Simulation summary

Within a collision-limit estimate on ωB97M(2)//PBE0-D3(BJ), the gas-phase reaction Sb(NCO)3 → Sb(NCO)2 + NCO (remark: not checked against measurements) is found to have a log10 of an upper bound on the high-pressure rate constant in s⁻¹ (200 °C) of -19.0, a log10 of an upper bound on the high-pressure rate constant in s⁻¹ (300 °C) of -12.5 and a log10 of an upper bound on the high-pressure rate constant in s⁻¹ (400 °C) of -7.9.
Within a collision-limit estimate on ωB97M-V//PBE0-D3(BJ), the gas-phase reaction BF2(OH) → BF2 + OH (remark: not checked against measurements) is found to have a log10 of an upper bound on the high-pressure rate constant in s⁻¹ (200 °C) of -51.5, a log10 of an upper bound on the high-pressure rate constant in s⁻¹ (300 °C) of -39.4 and a log10 of an upper bound on the high-pressure rate constant in s⁻¹ (400 °C) of -30.8.